Hg4Zn6Te5SSe4 (Pm) by Stillinger-Weber (force field) -> average volume per atom 27.0 Å³/atom
copper germanium selenide (Cu2GeSe3) (Cc), (010) face, 11.7 Å thick film by DFT-PBEsol -> surface energy γ 0.43 J m-2
zincblende silicon carbide, (110) face, 10.8-Å-thick slab passivated with hydrogen by HSE06@PBE -> computed direct gap Eg,dir 2.859 eV; vs lab value: bulk SiC (3C, F-43m): smallest direct gap = 6.0 eV (298 K)
orthorhombic magnesium silicon nitride (Pna21), B at the Si position (B(Si)), dopant: B, 25% by HSE06+D3(BJ) -> computed largest gap near EF 4.282 eV, computed energy gap between occupied and unoccupied states 0.000 eV, total magnetic moment per cell 1 μB, highest spin moment of any atom 0.313 μB; vs lab value: undoped MgSiN2 (Pna21): band gap = 5.6 eV (X-ray emission and absorption)
awaruite (Ni3Fe), (111) face, 8.1 Å thick film by DFT-PBEsol -> net magnetic moment μ 1.18 μB per atom
C49-titanium disilicide, (001) face, 5.3 Å thick film by DFT-r2SCAN (remark: doubtful: it includes the strain energy of another functional's geometry) -> surface energy γ 1.78 J m-2
TaGeSi (P3212) by DFT-PBE -> density of states within about 0.4 eV of the Fermi energy 0.304 states/eV per atom
CdHgS2 (P3m1), (11-20) surface, 4.2 Å film by DFT-PBEsol -> ionization potential 5.87 eV